Simulation summary

compound, symmetry, case, method, remark, result
NbAl3, I4/mmm, "V migration by the vacancy mechanism, on Al's site, paired with a vacancy of Al", RPBE on r2SCAN geometries, -, magnetic moment of V (at the transition state) 0 μB
elementary step HCHO* ⟶ CH2* + O* on a Ru(0001) surface precovered with hexafluoroacetylacetonate at 1.3 nm⁻², -, "1.59 nm² cell, hfac: hexafluoroacetylacetonate", harmonic transition-state theory on r2SCAN+rVV10//rev-vdW-DF2, the same calculation in rev-vdW-DF2 missed its lab check on clean surfaces' barriers, "log10 of the forward rate constant in s⁻¹ (200 °C) 4.2; log10 of the forward rate constant in s⁻¹ (300 °C) 5.8; log10 of the forward rate constant in s⁻¹ (400 °C) 6.9; log10 of the backward rate constant in s⁻¹ (300 °C, per site at unit coverages) -7.3"
GaAs (gallium(III) arsenide), F-43m, "Ge_Ga at the As-core Lomer edge dislocation, Burgers vector 1/2⟨110⟩, line along ⟨110⟩, glide plane (001), core structure: 5/7 ring, one defect per 16.0 Å of line", dielectric-dependent r2SCAN hybrid on r2SCAN geometries, "the same calculation in r2SCAN missed its lab check in Si; includes the potential of a charged line, which depends on the cell; the crystal between the cell's cores is strongly sheared", "binding energy to the dislocation (positive if they attract, charge +1) 0.03 eV"
zinc-blende CdS, F-43m, K on Cd's site, r2SCAN, -, unpaired electrons (charge +1) 0.0; unpaired electrons (charge 0) 1; unpaired electrons (charge -1) 0.0
F-covered Si(100)-p(2×1) with all dimers doubly occupied (one F per dimer Si), -, "N atom (bonded to 2 C and Hf; N-C 1.45 Å, N-Hf 2.00 Å) of intact adsorbed HfCp(NMe2)3, at a coverage of 0.85/nm²", r2SCAN+rVV10, "partly dissociated, with a bond stretched by over 18%; at best metastable, as a reacted form is lower", height above the adsorbate-free surface's top heavy atom 2.4 Å
Mo-for-Si substitution at the (113) twin interface in TiSi2 with the C54 structure, -, "one solute atom per 0.72 nm², substituted for Si lying 1.8 Å from the boundary plane, a and c taken as the shortest and longest axes", r2SCAN, not checked against measurements, segregation energy from a substitutional site in bulk TiSi2 (negative if bound) -0.70 eV
monoclinic HfO2(010) between TiN(001) electrodes with 7.5 more O per nm², -, Hf atom (bonded to 7 O at 2.05 to 2.40 Å and 1 F at 2.69 Å; bonded to the added F; 3.2 Å into the monoclinic HfO2(010) from the electrode's outer plane) at interstitial F (0.6 Å outside the electrode's outer plane) in a stack, r2SCAN, one small model of the interface; includes a wider rearrangement of the stack; atoms move off their sites, Bader charge of Hf (ground state) 2.71 e; gain of electrons on the atom with a core hole (in the bands within about 1 eV of the Fermi level) 0.08
"the aqueous conversion of [Ce(NCS)(H2O)7]²⁺ (dodecahedral, doublet, ligand bound by 1 N) to [Ce(NCS)(H2O)6]²⁺ (capped trigonal prismatic, doublet, ligand bound by 1 N)", -, "balanced by liquid water; ligand, in any protonation state: thiocyanate", ωB97M-V/SMD//B3LYP-D4 with no outer waters, not checked against measurements, standard Gibbs energy change at 25 °C 11.3 kJ/mol
monoclinic zirconium oxide, -, "pair made of Mg substituting for Zr and a vacant O site, charge +1, spin 1/2, on the O site with 3 Zr at a mean 2.09 Å, about C1 symmetry, nucleus: Zr with 7 O at 2.03 to 2.27 Å, 2.21 Å from the atom with the most spin", HSE06, this charge is never the stable one; the isotropic part lacks core polarization, axial ⁹¹Zr hyperfine coupling b (A∥ = a + 2b) 0.44 MHz
wurtzite AlN, P63mc, "P on Al's site, net spin 0 μB at charge 0 and 1 μB at charge -1", HSE06, "one charge is never the lowest (negative U); such barriers missed their lab check, and real ones can be far lower", classical capture barrier from the configuration-coordinate curves (electron capture at charge 0) 0.23 eV
amorphous Ga-Zn mixed oxide with a molar Ga-to-Zn ratio of 1:5, -, "O atom (bonded to 4 Zn; 3.39 Å from the defect) at interstitial H (charge -1; as H on metal; nearest metals Zn at 1.7 Å, Zn at 1.7 Å, Zn at 2.2 Å, Zn at 2.8 Å and Zn at 3.4 Å)", r2SCAN, "not checked against measurements; a learned potential made the glass; usually not the lowest form at this charge; without the cell's charged background, about 0.2 eV higher per unit of positive charge; with the core hole its sign may differ", initial-state O 1s binding-energy shift (relative to its element's mean in the defect-free film) -0.53 eV; initial-state O 1s binding-energy shift (relative to the same atom without the defect) -0.08 eV
Ti2N, P42/mnm, "anti-rutile-type structure, in tension along [001], other stresses relaxed", r2SCAN, -, "shortest Ti-N distance (among the unstrained crystal's neighbours, at the highest stress) 1.92 Å; longest Ti-N distance (among the unstrained crystal's neighbours, at the highest stress) 2.37 Å"